Calculated properties

r2SCAN+rVV10 run on HfTi2TaO8 in Imm2, on the lattice of HfTi2VO8 finished: density of states within about 0.4 eV of the Fermi energy = 0.292 states/eV per atom, spin polarization around the Fermi energy = 73.43 %, largest single-site spin moment (m_max) = 0.456 Bohr magnetons
DFT-PBEsol run on TaMo2N3 in #164, -0.75% biaxial strain parallel to (10-10) finished: density of states within about 0.4 eV of the Fermi energy = 0.410 states/eV per atom, strain energy = 2.501 meV atom⁻¹, average in-plane stress (tensile positive) = -5.384 GPa
DFT-r2SCAN run on Mo4Cr4CN7 in P3m1, -1% biaxial strain in the (0001) plane (remark: doubtful) finished: density of states within about 0.4 eV of the Fermi energy = 0.537 states/eV per atom
SCAN run on WSi3C4 in #156 (remark: doubtful: the average over energy may be far from the value at the Fermi level itself, and can even change the other way) finished: density of states within about 0.4 eV of the Fermi energy = 0.180 states/eV per atom
DFT (LDA) run on CoGa3 in #136, under uniaxial strain of -1% in the [001] direction (remark: doubtful: the average over energy may be far from the value at the Fermi level itself, and can even change the other way) finished: density of states within about 0.4 eV of the Fermi energy = 0.334 states/eV per atom
rev-vdW-DF2 run on HfMoTe4 in Pmn21 finished: density of states within about 0.4 eV of the Fermi energy = 0.622 states/eV per atom
DFT-PBE run on ZrTiGe2 in #51, -2% biaxial strain parallel to (001) finished: density of states within about 0.4 eV of the Fermi energy = 0.517 states/eV per atom, strain energy = 12.01 meV atom⁻¹, average in-plane stress (tensile positive) = -5.428 GPa
RPBE run on NiFe in #227 finished: density of states within about 0.4 eV of the Fermi energy = 0.973 states/eV per atom, spin polarization around the Fermi energy = -57.63 %, largest single-site spin moment (m_max) = 2.605 Bohr magnetons [experimental value: Fe0.5Ni0.5 (alloy, Fm-3m): ordered moment 2.54 μB (single crystal, for Fe, 300 K, disordered, neutron scattering)]
DFT-r2SCAN run on NbSeS in P-6m2 (remark: doubtful) finished: density of states within about 0.4 eV of the Fermi energy = 0.666 states/eV per atom
PBE+D3(BJ) run on As in Cmce, at 2 GPa finished: density of states within about 0.4 eV of the Fermi energy = 0.145 states/eV per atom
r2SCAN+D3(BJ)-ATM+SOC run on Hf8Mo4CN3 in #164 finished: density of states within about 0.4 eV of the Fermi energy = 0.796 states/eV per atom
DFT-PBE run on Pd2Co7Sn3 in #156 finished: density of states within about 0.4 eV of the Fermi energy = 1.172 states/eV per atom, spin polarization around the Fermi energy = -63.58 %, largest single-site spin moment (m_max) = 1.773 Bohr magnetons
revPBE run on TaNbW2O8 in Pm finished: density of states within about 0.4 eV of the Fermi energy = 0.390 states/eV per atom
DFT-PBEsol run on Fe3TlTe3 in #176 finished: density of states within about 0.4 eV of the Fermi energy = 0.671 states/eV per atom, spin polarization around the Fermi energy = 32.88 %, largest single-site spin moment (m_max) = 2.064 Bohr magnetons
DFT-PBE run on HfTi3Si8 in Amm2 finished: density of states within about 0.4 eV of the Fermi energy = 0.288 states/eV per atom
WC run on RuNi7Si4 in #164 (remark: doubtful: the average over energy may be far from the value at the Fermi level itself, and can even change the other way) finished: density of states within about 0.4 eV of the Fermi energy = 0.545 states/eV per atom
DFT-PBEsol run on Ru6Ir in #164, +1.6% biaxial strain parallel to (10-10) finished: density of states within about 0.4 eV of the Fermi energy = 0.858 states/eV per atom, strain energy = 14.40 meV atom⁻¹, average in-plane stress (tensile positive) = 10.81 GPa
DFT (LDA) run on Ta2Nb2V2C5N in Pm finished: density of states within about 0.4 eV of the Fermi energy = 0.477 states/eV per atom
DFT-PBE run on VW2MoS8 in P3m1, at 1 GPa finished: density of states within about 0.4 eV of the Fermi energy = 0.151 states/eV per atom, spin polarization around the Fermi energy = -22.67 %, largest single-site spin moment (m_max) = 0.895 Bohr magnetons
WC run on LaYRu6Sn4 in P6/mmm finished: density of states within about 0.4 eV of the Fermi energy = 1.083 states/eV per atom, spin polarization around the Fermi energy = -7.60 %, largest single-site spin moment (m_max) = 0.224 Bohr magnetons
DFT-PBE run on W3ReSe8 in P-6m2 (remark: doubtful: the average over energy may be far from the value at the Fermi level itself, and can even change the other way) finished: density of states within about 0.4 eV of the Fermi energy = 0.253 states/eV per atom
DFT-PBEsol run on Ti2CdSi in #139 finished: density of states within about 0.4 eV of the Fermi energy = 0.765 states/eV per atom, highest zone-center phonon frequency of the computed cell = 314.6 1/cm, relative energy vs. Pmmm ordering = 2.056 meV atom⁻¹
SCAN run on Ru2Co3Si10 in #139 finished: density of states within about 0.4 eV of the Fermi energy = 0.367 states/eV per atom
DFT-PBEsol run on Ta2NbC3 in #190, fixed Ta2NbN3 cell finished: density of states within about 0.4 eV of the Fermi energy = 0.569 states/eV per atom
PW91 run on Fe2Pt3 in #166, FM finished: density of states within about 0.4 eV of the Fermi energy = 1.084 states/eV per atom, spin polarization around the Fermi energy = -13.60 %, largest single-site spin moment (m_max) = 2.558 Bohr magnetons
revPBE run on Ti2CrMoAl12 in P4/mmm, +2.25% uniaxial strain along [100] finished: density of states within about 0.4 eV of the Fermi energy = 0.389 states/eV per atom, spin polarization around the Fermi energy = -4.78 %, largest single-site spin moment (m_max) = 2.033 Bohr magnetons
DFT-PBEsol run on Rh3Te8 in #148, under uniaxial strain of -1.5% in the [1-100] direction finished: density of states within about 0.4 eV of the Fermi energy = 0.336 states/eV per atom, strain energy = 1.918 meV atom⁻¹, longitudinal stress in uniaxial tension (+) or compression (−) = -1.658 GPa
DFT-PBE run on Ta3SnO6 in #193 (remark: doubtful) finished: density of states within about 0.4 eV of the Fermi energy = 0.234 states/eV per atom
DFT (LDA) run on Sn4S5Se2Te in #8, +0.75% biaxial strain parallel to (001) finished: density of states within about 0.4 eV of the Fermi energy = 0.154 states/eV per atom, strain energy = 0.658 meV atom⁻¹, average in-plane stress (tensile positive) = 0.653 GPa
r2SCAN+rVV10 run on AsP2 in #11 finished: density of states within about 0.4 eV of the Fermi energy = 0.302 states/eV per atom
AM05 run on Sc5YN6 in #12 finished: density of states within about 0.4 eV of the Fermi energy = 0.043 states/eV per atom
DFT-PBE run on TiNb2MoCo8 in #115, +1% biaxial strain parallel to (100) finished: density of states within about 0.4 eV of the Fermi energy = 1.587 states/eV per atom, spin polarization around the Fermi energy = -14.70 %, largest single-site spin moment (m_max) = 0.671 Bohr magnetons, strain energy = 2.598 meV atom⁻¹, average in-plane stress (tensile positive) = 3.674 GPa